Simulation summary

Calculations on orthorhombic PtPd$_5$Cu$_6$ (space group Cmmm) with HSE06 hybrid DFT yield a density of electronic states g(E) within roughly 0.4 eV on either side of the Fermi level of 0.514 states/eV per atom.

With r2SCAN meta-GGA, we obtain for the $\mathrm{Ag_{Fe}}$ defect in CsCl-type FeSi (with 6.25% silver) (remark: doubtful) a density of electronic states g(E) within roughly 0.4 eV on either side of the Fermi level of 0.399 states/eV per atom.

With DFT-LDA, we obtain for orthorhombic Ni$_7$AgB$_4$ (space group Amm2) (two widely spaced dopants) a density of electronic states g(E) within roughly 0.4 eV on either side of the Fermi level of 0.573 states/eV per atom.

With HSE06 hybrid DFT, we obtain for the neutral $\mathrm{Ca_{Sn}}$ defect in cubic Ca$_3$Ni$_4$Sn$_4$ (space group I$\bar{4}$3m) (33-atom simulation cell) a density of electronic states g(E) within roughly 0.4 eV on either side of the Fermi level of 0.460 states/eV per atom.